Simulation summary

Within BEEF-vdW, Ba8Be24O31 (C2) (compare: mixture) is found to have a formation energy in BEEF-vdW of -2.665 eV per atom, a spread of the formation energy over BEEF-vdW's ensemble of 0.329 eV per atom, a spread of the energy above the mixture of its competing phases of 41 meV per atom and a share of the ensemble in which it lies below the mixture of its competing phases of 25 %.

Within BEEF-vdW, W₂Ta₃B₁₂ (R3̄m, No. 166) (compare: mixture) is found to have a formation energy in BEEF-vdW of -0.494 eV per atom, a spread of the formation energy over BEEF-vdW's ensemble of 0.092 eV per atom, a spread of the energy above the mixture of its competing phases of 21 meV per atom and a share of the ensemble in which it lies below the mixture of its competing phases of 4 %.

Ta₂HfBa₃S₉ (P6₃/mmc, No. 194) (compare: mixture) was studied in BEEF-vdW, where its formation energy in BEEF-vdW equals -1.643 eV per atom, its spread of the formation energy over BEEF-vdW's ensemble equals 0.147 eV per atom, its spread of the energy above the mixture of its competing phases equals 12 meV per atom and its share of the ensemble in which it lies below the mixture of its competing phases equals 0.00 %.

AlPd₆Ca₂ (Fm3̄m, No. 225) (compare: mixture) was studied in BEEF-vdW, where its formation energy in BEEF-vdW equals -0.712 eV per atom, its spread of the formation energy over BEEF-vdW's ensemble equals 0.132 eV per atom, its spread of the energy above the mixture of its competing phases equals 60 meV per atom and its share of the ensemble in which it lies below the mixture of its competing phases equals 36 %.

Within BEEF-vdW, LaNiBi (F-43m) (compare: mixture) is found to have a formation energy in BEEF-vdW of -0.669 eV per atom, a spread of the formation energy over BEEF-vdW's ensemble of 0.137 eV per atom, a spread of the energy above the mixture of its competing phases of 65 meV per atom and a share of the ensemble in which it lies below the mixture of its competing phases of 43 %.